{"formula": "rhombohedral perovskite lanthanum aluminum oxide", "case": "lanthanum vacancy, spin-polarized, total moment 2 μB at charge state -1 and 1 μB at charge state -2", "xc": "HISS", "remark": "such values missed their lab check", "vertical emission energy if radiative (electron capture at charge -1) [eV]": 3.50, "vertical photoionization energy (hole release from charge -1) [eV]": 2.66}
{"formula": "amorphous In-Ga-Zn oxide (In:Ga:Zn = 1:3:6)", "case": "Zn atom (with a share of the trapped electrons; neighbours O at 2.00, 2.04 and 2.09 Å; nearest metal Ga at 2.37 Å; 5.36 Å from the defect) at an O vacancy holding one H (charge -1; as H on metal; the missing O was bonded to 2 Ga and 2 Zn; nearest metals Zn at 1.8 Å, Zn at 2.2 Å, Ga at 2.7 Å, Ga at 3.1 Å and Ga at 3.4 Å)", "xc": "LAK on r2SCAN geometries", "remark": "such values missed their lab check; a learned potential made the glass; it may ionize in a larger cell; metals trap two of the electrons, and in HSE06 such forms are almost never as stable as charge +1", "quadrupole coupling C_Q of ⁶⁷Zn [MHz]": 31.6, "field-gradient asymmetry η": 0.54}
{"formula": "a-InGaZnO (In:Ga:Zn = 1:2:1)", "case": "In atom (neighbours O at 2.00, 2.07, 2.16, 2.18 and 2.46 Å; nearest metal Ga at 3.09 Å; 5.09 Å from the defect) at an O vacancy holding one H (charge 0; as H on metal; the missing O was bonded to 2 In and 1 Ga; nearest metals Ga at 2.0 Å, In at 2.1 Å, In at 2.2 Å, In at 3.2 Å and Zn at 3.3 Å)", "xc": "HSE06 on r2SCAN geometries", "remark": "not checked against measurements; a learned potential made the glass; it may ionize in a larger cell; this method's Ga and In couplings were 30 to 70% too small in two measured radicals; the isotropic part lacks core polarization; this form is never the stable one in HSE06", "isotropic ¹¹⁵In hyperfine coupling [MHz]": 112, "principal ¹¹⁵In hyperfine value (smallest in size) [MHz]": 109, "principal ¹¹⁵In hyperfine value (middle in size) [MHz]": 110, "principal ¹¹⁵In hyperfine value (largest in size) [MHz]": 116}
{"formula": "t-phase Hf0.5Zr0.5O2 (space group P42/nmc) with 3.12 cation% Sr and 6.25 cation% Ta", "case": "relaxed lattice parameters and positions (zero stress), one Zr15Hf14Ta2SrO64 SQS, no configurational averaging", "xc": "DFT (LDA)", "remark": "the same calculation in r2SCAN+rVV10 missed its lab check; the tetragonal cell is distorted, and is tetragonal only on average", "mean static permittivity (at fixed strain)": 36.2, "lowest principal static permittivity (at fixed strain)": 24.6, "middle principal static permittivity (at fixed strain)": 35.4, "highest principal static permittivity (at fixed strain)": 48.6}